compound  system  theory  remark  result
one Au atom on free-standing monolayer 1H-WS2 with two neighbouring S vacancies in the upper face  -  r2SCAN+rVV10  this method missed its lab check  binding strength at the deepest site, measured from the isolated atom (positive if bound) 3.16 eV; saddle-point energy for permeation relative to the free atom 2.54 eV; energy change on moving one Au atom from the bulk to its most stable site 0.65 eV; energy at the through-sheet saddle point with respect to bulk gold 6.36 eV; ΔE_min (ref. adatom on pristine sheet) -2.20 eV; energy of the penetration transition state referenced to the adatom on the pristine sheet 3.51 eV
bare TiN(100) slab  reaction [CHO2]* + MoCl5 → Cl* + [CHO2]MoCl4* at a full inhibitor layer of HCOOH (bound by HCOOH → CHO2* + ½ H2; 5.6 per nm²), 1.78 nm² cell  r2SCAN+rVV10  not checked against measurements; from a constrained structure, not a true saddle; the adsorbed precursor is ionized, so this holds only at about one per cell  activation energy from the adsorbed state 0.98 eV
amorphous mixed oxide of indium, gallium and zinc in the atomic proportions 1:1:2  O atom (bonded to 1 In, 1 Ga and 1 Zn at 1.81 to 2.12 Å), defect-free, quenched sample 4  LAK on r2SCAN geometries  such values missed their lab check; a learned potential made the glass  ¹⁷O C_Q 3.39 MHz
gas-phase dissociative electron attachment e⁻ + RuCpH → RuH + Cp⁻  -  CCSD(T)//ωB97X-D3(BJ)  not checked against measurements; some of this molecule's thresholds have a large triples correction  thermochemical reaction threshold ΔE(0 K) 2.27 eV
reaction VF⁻(g) → V(g) + F⁻(g)  -  ωB97M-V//ωB97X-D3(BJ)  not checked against measurements; a ground state's spin is unsure  fragmentation energy at 0 K 3.15 eV
amorphous In-Ga-Zn oxide (In:Ga:Zn = 4:2:3)  In atom (bonded to 5 O at 2.04 to 2.23 Å), defect-free, quenched sample 5  HSE06 on r2SCAN geometries  such values missed their lab check, which had only other elements; a learned potential made the glass  ¹¹⁵In quadrupole coupling C_Q (eQV_zz/h) 182 MHz
amorphous mixed oxide of indium, gallium and zinc in the atomic proportions 3:1:1  O atom (bonded to 3 In and 1 Zn; 3.84 Å from the defect) at an O vacancy holding one H (charge +1; as H on metal; the missing O was bonded to 1 In and 3 Zn; nearest metals In at 2.0 Å, Zn at 2.1 Å, Zn at 2.2 Å, Zn at 2.7 Å and Zn at 3.2 Å)  DFT-r2SCAN  such values missed their lab check; a learned potential made the glass  ¹⁷O C_Q -3.14 MHz; quadrupolar asymmetry 0.46
gaseous tBu-dad  name: 1,4-di-tert-butyl-1,4-diazabutadiene  ωB97X-D3(BJ)  -  zero-point energy correction 7.868 eV
GaMe3 adsorbed on bare cubic TaN(100), distorted  coverage 0.65 per nm², intact  vdW-DF2  the same calculation in r2SCAN+rVV10 missed its lab check; the thin slab distorts; the surface is metastable, as it has a lower form  adsorption energy E_ads (negative = exothermic) -0.60 eV
a-InGaZnO4  Zn atom (bonded to 4 O; 2.96 Å from the defect) at an O vacancy holding two H (charge 0; as two H on metals; the missing O was bonded to 1 In and 2 Ga; nearest metals Ga at 2.0 Å, Ga at 2.0 Å, In at 2.4 Å, Zn at 2.9 Å and Zn at 3.0 Å)  DFT-r2SCAN  not checked against measurements; a learned potential made the glass; with the core hole its sign may differ  initial-state zinc 1s core-electron binding energy minus its mean value in the film without defects 0.10 eV; initial-state chemical shift of the Zn 1s XPS binding energy from the same atom's defect-free value 0.04 eV
Co at the coincidence interface of Rh(111) with cubic (3C) SiC(111) terminated by Si  substituting for Rh 1.0 Å from the interface plane, one solute atom per 0.75 nm², matched at 4:3 surface cells, rotated by 30°, SiC strained by 0.7% and 0.7%  DFT-r2SCAN  not checked against measurements; an idealized interface, with no sites tried inside the SiC  dopant or impurity segregation energy, bulk Rh substitutional site as zero (negative if trapped) -0.10 eV
atomic Cl adsorbed on bare MgO(100)  coverage 0.71 per nm²  r2SCAN+rVV10  not checked against measurements  adsorption energy E_ads (negative = exothermic) -1.51 eV; energy of adsorption from half an isolated Cl2 molecule -0.20 eV